* W4Mo2C3Si3 (P3m1): DFT (LDA) density of states N(E) averaged over approximately EF ± 0.4 eV 0.440 states/eV per atom